According to rigid-ion Morse (force field), Mg2ZnO3 [P-3m1] (+1% biaxial strain in the (0001) plane) has a lowest optical phonon at the zone centre (negative if imaginary) of 152.2 cm⁻¹.
According to PBEsol, WMoO6 [Amm2] (+2% biaxial strain in (001), no Poisson relaxation) has a lowest optical phonon at the zone centre (negative if imaginary) of -172.8 cm⁻¹.